First-principles data

At the HISS level, orthorhombic YScN₂ in Cmmm, no. 65 shows a calculated widest band gap in the vicinity of the Fermi level of 1.524 eV and a calculated energy of the lowest unoccupied state relative to the highest occupied state of 1.524 eV. At the r2SCAN+D4 level, Au_Zn (site 2 of 2) in rhombohedral Mg₄Zn₃O₇ in R3̄m, no. 166 (11.1% Au) shows a calculated widest band gap in the vicinity of the Fermi level of 0.833 eV and a calculated energy of the lowest unoccupied state relative to the highest occupied state of 0.659 eV. According to GGA-PBEsol, a neutral As-on-Al antisite (site 4 of 4) in Al6AsSb5 in Pmm2 (48-atom cell) has a calculated widest band gap in the vicinity of the Fermi level of 0.751 eV and a calculated energy of the lowest unoccupied state relative to the highest occupied state of 0.751 eV. At the HSE level, hexagonal FrNiBr₃ in P6₃/mmc, no. 194 shows a calculated widest band gap in the vicinity of the Fermi level of 3.450 eV, a calculated energy of the lowest unoccupied state relative to the highest occupied state of 3.450 eV and a largest atomic spin magnetic moment of 1.643 μB. According to HISS, monoclinic Mg₃Cd₃S₄Te₂ in Pm, no. 6 has a calculated widest band gap in the vicinity of the Fermi level of 2.167 eV and a calculated energy of the lowest unoccupied state relative to the highest occupied state of 2.167 eV. At the GGA-PBEsol level, Cd substituting for Hg (site 2 of 2) in MgHg2ZnS4 in P3m1 (12.5% Cd) shows a calculated widest band gap in the vicinity of the Fermi level of 0.488 eV and a calculated energy of the lowest unoccupied state relative to the highest occupied state of 0.488 eV. At the LDA level, Ga substituting for Te in ZrTe2S6 in C2/m (1 in 6) shows a calculated widest band gap in the vicinity of the Fermi level of 0.935 eV and a calculated energy of the lowest unoccupied state relative to the highest occupied state of 0.000 eV. According to HSE, monoclinic MgSc₆HfO₁₂ in C2, no. 5 has a calculated widest band gap in the vicinity of the Fermi level of 5.456 eV and a calculated energy of the lowest unoccupied state relative to the highest occupied state of 5.456 eV.